Computed values

* Te in Pm-3m: PBE density of states N(E) averaged over approximately EF ± 0.2 eV 0.581 states/eV per atom, Fermi-surface average of vF 15.46 10⁵ m/s, C44 3.38 GPa